Calculated properties

TaNb<sub>14</sub>Al (space group P4/mmm, #123) was studied in r2SCAN, where its imaginary dielectric function ε<sub>2</sub> (interband only) at 0.5 eV equals 97, its imaginary dielectric function ε<sub>2</sub> (interband only) at 0.75 eV equals 75, its imaginary dielectric function ε<sub>2</sub> (interband only) at 1 eV equals 52, its imaginary dielectric function ε<sub>2</sub> (interband only) at 1.25 eV equals 40, its imaginary dielectric function ε<sub>2</sub> (interband only) at 1.5 eV equals 30 and its imaginary dielectric function ε<sub>2</sub> (interband only) at 2 eV equals 18.

Al<sub>10</sub>Si<sub>2</sub>O<sub>19</sub> (space group Pm, #6) was studied in r²SCAN with spin–orbit coupling, where its bandgap (r2SCAN, SOC included) equals 4.44 eV.

Y<sub>2</sub>Ir<sub>2</sub>Ag (space group Immm, #71) was studied in r2SCAN, where its Re(ε) at 633 nm equals 0.00 and its dielectric loss factor ε″ at 633 nm wavelength equals 17.

Sb<sub>3</sub>As<sub>2</sub> (space group R-3m, #166) was studied in r²SCAN+rVV10, where its imaginary dielectric function ε<sub>2</sub> (interband only) at 0.5 eV equals 119, its imaginary dielectric function ε<sub>2</sub> (interband only) at 0.75 eV equals 61, its imaginary dielectric function ε<sub>2</sub> (interband only) at 1 eV equals 55, its imaginary dielectric function ε<sub>2</sub> (interband only) at 1.25 eV equals 57, its imaginary dielectric function ε<sub>2</sub> (interband only) at 1.5 eV equals 25 and its imaginary dielectric function ε<sub>2</sub> (interband only) at 2 eV equals 9.4.

Within r2SCAN, La<sub>2</sub>Pd<sub>3</sub>Si<sub>5</sub> (space group Ibam, #72) is found to have an EFG tensor eigenvalue V<sub>zz</sub> for La of -3.76 ×10²¹ V/m², an EFG asymmetry parameter η at the La site of 0.75, a La quadrupolar coupling constant C<sub>Q</sub> (absolute value) of 18.7 MHz and a La NQR frequency ν<sub>NQR</sub> (highest line) of 3.77 MHz.

Within HSE06, Ag<sub>2</sub>NiTi<sub>2</sub>S<sub>6</sub> (space group P-31m, #162) is found to have a calculated band gap E<sub>g</sub> of 1.17 eV.

ZrPtAg (space group I4mm, #107) was studied in r2SCAN, where its imaginary dielectric function ε<sub>2</sub> (interband only) at 0.5 eV equals 0.03, its imaginary dielectric function ε<sub>2</sub> (interband only) at 0.75 eV equals 1.1, its imaginary dielectric function ε<sub>2</sub> (interband only) at 1 eV equals 8.4, its imaginary dielectric function ε<sub>2</sub> (interband only) at 1.25 eV equals 15, its imaginary dielectric function ε<sub>2</sub> (interband only) at 1.5 eV equals 21 and its imaginary dielectric function ε<sub>2</sub> (interband only) at 2 eV equals 20.

Within r2SCAN, MnPdAs (space group Pnma, #62) is found to have an EFG tensor eigenvalue V<sub>zz</sub> for Mn of 1.31 ×10²¹ V/m², an EFG asymmetry parameter η at the Mn site of 0.51, a Mn quadrupolar coupling constant C<sub>Q</sub> (absolute value) of 10.5 MHz, a Mn NQR frequency ν<sub>NQR</sub> (highest line) of 3.00 MHz, an EFG tensor eigenvalue V<sub>zz</sub> for As of 2.96 ×10²¹ V/m² and an EFG asymmetry parameter η at the As site of 0.37.

Na<sub>4</sub>NpO<sub>5</sub> (space group I4/m, #87) was studied in r2SCAN, where its net magnetization equals 0.00 μB/atom.

Within HSE06, Fr<sub>2</sub>LiLaI<sub>6</sub> (space group Fm-3m, #225) is found to have a calculated band gap E<sub>g</sub> of 4.07 eV.

Na<sub>2</sub>Ba<sub>2</sub>SrAl<sub>4</sub>F<sub>20</sub> (space group P2<sub>1</sub>/c, #14) was studied in HSE06, where its calculated minimum direct band gap equals 9.65 eV and its calculated E<sub>gap</sub> with SO coupling equals 9.64 eV.

Within r2SCAN, the Mössbauer hyperfine parameters of 119Sn in Ca<sub>16</sub>Mg<sub>3</sub>Sn<sub>13</sub> (space group Amm2, #38) is found to have a mean IS (vs. CaSnO<sub>3</sub> or SnO<sub>2</sub>) of 1.92 mm/s.